Computed values

Calculations on BiHgS2 (P3m1) with GGA-PBEsol yield a D_calc of 7.178 g/cc, an average nearest-neighbor distance of 2.576 Å, an a of 3.972 Å, a unit-cell edge length c of 8.022 Å and an average of the 3 shortest interatomic distances from the Hg site of 2.535 Å.
Calculations on AuAg2Cl3 (Cmcm) with GGA-PBEsol yield a D_calc of 6.763 g/cc, an average nearest-neighbor distance of 2.570 Å, an a of 4.130 Å, a b of 21.24 Å, a unit-cell edge length c of 5.811 Å and an average of the 5 shortest interatomic distances from the Ag site of 2.731 Å.
Calculations on Al7ScN8 (Pm) with GGA-PBE yield a D_calc of 3.234 g/cc, an average nearest-neighbor distance of 1.911 Å, an a of 5.513 Å, a b of 3.174 Å, a unit-cell edge length c of 10.15 Å and a conventional unit cell angle β of 90.06 deg.
With GGA-PBEsol, we obtain for Ta2HfSi6 (C222) a D_calc of 8.866 g/cc, an average nearest-neighbor distance of 2.586 Å, an a of 4.823 Å, a b of 8.300 Å, a unit-cell edge length c of 6.633 Å and an average of the 10 shortest interatomic distances from the Hf site of 2.724 Å.
Calculations on Pb3GeSn2 (Imm2) with r²SCAN yield a D_calc of 7.099 g/cc, an average nearest-neighbor distance of 2.809 Å, an a of 4.686 Å, a b of 14.02 Å, a unit-cell edge length c of 6.635 Å and an average of the 4 shortest interatomic distances from the Pb site of 2.870 Å.
With GGA-PBEsol, we obtain for AlGaIn2S6 (R3) a D_calc of 4.376 g/cc, an average nearest-neighbor distance of 2.444 Å, an a of 6.339 Å, a unit-cell edge length c of 16.97 Å and a mean first-shell distance at the S site of 2.480 Å.
With GGA-PBE, we obtain for Mn2YKO6 (P-6m2) a D_calc of 4.639 g/cc, an average nearest-neighbor distance of 2.058 Å, an a of 5.338 Å, a unit-cell edge length c of 4.843 Å and an average of the 12 shortest interatomic distances from the K site of 2.794 Å.
Calculations on Ni2OTe (P3m1) with GGA-PBEsol yield a D_calc of 7.341 g/cc, an average nearest-neighbor distance of 2.028 Å, an a of 3.415 Å, a unit-cell edge length c of 5.845 Å and a mean first-shell distance at the Ni site of 1.941 Å.